DFT results

When orthorhombic CdMg3S3Se in #25 is calculated with r²SCAN+D3(BJ), the volume is 23.8 Å³/atom.

We ran revPBE0 on stannite Cu2CdSnTe4 (uniaxial strain ε = +1.6% along [001]) and found that its volume is 31.2 Å³/atom.

When Sc2GaN3 in P-3m1 is calculated with DFT (PBEsol), the volume is 10.6 Å³/atom.

When tetragonal intermetallic CuAu2Zn in #119 is calculated with MACE-MPA-0 (machine-learned potential), the volume is 15.7 Å³/atom.

When tetragonal ruthenium palladium silicide Ru5PdSi4 in #123 is calculated with SevenNet-l3i5 (machine-learned potential), the volume is 13.1 Å³/atom.

We ran DFT (PBEsol) on MgZnO2 in P-6m2 (at 4.5 GPa) and found that its volume is 10.9 Å³/atom.

We ran DFT (PBEsol) on Mg3ZnSe4 in Amm2 (-2% biaxial strain in the (010) plane) and found that its volume is 25.9 Å³/atom.

When Ba2Mg3Ag in R-3m is calculated with rev-vdW-DF2, the volume is 31.8 Å³/atom.

When B2 CaPd is calculated with PET-OMAD-S (machine-learned potential), the volume is 20.8 Å³/atom.

When Li5H4F in R-3m is calculated with r2SCAN meta-GGA, the volume is 8.0 Å³/atom.

When monoclinic intermetallic WNb in #11 is calculated with r²SCAN+SOC, the volume is 16.8 Å³/atom.

When cubic intermetallic FeIr7 in #225 (at a pressure of 10 GPa) is calculated with AM05 (remark: not the ground state), the volume is 13.3 Å³/atom.

When monoclinic sodium thallium indium iodide Na2TlInI4 in #10 is calculated with MACE-MPA-0 (machine-learned potential), the volume is 39.7 Å³/atom.

We ran optB88-vdW on Zn3N2 in P-3m1 and found that its volume is 11.2 Å³/atom.

When tetragonal intermetallic TaVPt2Al2 in #115 is calculated with r²SCAN+SOC, the volume is 17.5 Å³/atom.

When orthorhombic TaSi7C2Ge6 in #44 is calculated with r2SCAN meta-GGA, the volume is 18.7 Å³/atom.